Calculated properties

[r2SCAN+SOC] monoclinic CsZnAs (#12), (010) slab, 8.3 Å thick layer: EA = 1.46 eV
[LDA] monoclinic CsPdBr3 (#15), (110) slab, 6.3 Å thick layer: EA = 4.15 eV
[r2SCAN] trigonal MgCd2S3 (#164), (10-10) slab, 13.1 Å thick layer: EA = 5.08 eV
[LDA] monoclinic Ga4AlAsSb4 (#8), (010) slab, 8.5 Å thick layer: EA = 4.00 eV
[PBEsol] rhombohedral CsICl6 (#166), (11-20) slab, 15.0 Å thick layer: EA = 5.08 eV
[WC] monoclinic ordered HgS0.6Se0.4 (#5), (100) slab, 4.7 Å thick layer: EA = 3.54 eV
[LDA] monoclinic PbTiO3 (lead titanate) (#12), (010) slab, 3.8 Å thick layer: EA = 2.98 eV
[HSE06] monoclinic ZrCoSi (#11), (010) slab, 3.8 Å thick layer (remark: doubtful): EA = 2.91 eV
[r2SCAN] tetragonal Rb2PdI6 (rubidium hexaiodopalladate) (#87), (101) slab, 12.7 Å thick layer: EA = 5.30 eV
[r2SCAN+D3(BJ)] monoclinic AsP5 (#8), freestanding sheet, 2L (remark: doubtful): EA = 4.33 eV
[HISS] triclinic Cd2CuP2O8 (#2), (001) slab, 6.5 Å thick layer: EA = 3.73 eV
[HSE06+D3] orthorhombic Ga2Te5 (digallium pentatelluride) (#36), freestanding sheet, 2L (remark: doubtful): EA = 3.76 eV